First-principles data

* WMoTe4 (Pm, monoclinic), 2D slab, layer number N = 1: PBE+D3(BJ) DOS within ~0.2 eV of EF 0.194 states/eV per atom
* AlB2-type HfB2, (11-20) surface plane, 9.4-Å-thick slab: r2SCAN+rVV10 DOS within ~0.2 eV of EF 0.442 states/eV per atom
* ScZr3Si4 (Imm2, orthorhombic), (100) surface plane, 5.7-Å-thick slab: LDA DOS within ~0.2 eV of EF 0.757 states/eV per atom
* LiIn2 (P-3m1, trigonal): PBE+D3(BJ) DOS within ~0.2 eV of EF 0.314 states/eV per atom, avg. Fermi velocity vF 9.538 10⁵ m/s